Computed values

formula; symmetry; functional; result
PtCoO2; R-3m; DFT-LDA; D(E) averaged from about 0.4 eV below to about 0.4 eV above EF 0.305 states/eV per atom
ZnInNO; Pca21, no. 29; r2SCAN+D3(BJ)-ATM; E_f -0.9 eV per atom